We ran r2SCAN+rVV10 on one cobalt atom on free-standing monolayer 1H-WSe₂ with one tungsten vacancy (adsorbed from above) (remark: this method missed its lab check) and found that its height relative to the layer mid-plane (negative below) is 0.00 angstrom.
We ran r2SCAN on a Zn atom (bonded to 4 O at 1.99 to 2.08 Å) in non-crystalline In–Ga–Zn oxide with [In]:[Ga]:[Zn] = 3:1:1 (quenched, defect-free, sample ID 4) (remark: such values missed their lab check; a learned potential made the glass) and found that its nuclear quadrupole coupling constant C_Q of ⁶⁷Zn is 10.7 MHz and its EFG tensor asymmetry is 0.50.